Formula & Symmetry & System & Functional & Result \\
\hline
MoS$_{2}$ & - & Re on the Mo site (Re$_{Mo}$) in a sheet, 1 in 12 & GFN1-xTB (tight binding) & computed largest E$_{g}$ near the Fermi energy 0.883 eV; computed energy separation between the highest filled and lowest empty states 0.000 eV \\
Sn$_{3}$Ge$_{6}$Si & Cm, monoclinic & neutral Sn vacancy defect (v$_{Sn}$) (site 3 of 3), 30-atom cell, from the pure elements & PBE & formation energy E$_{f}$ 1.86 eV \\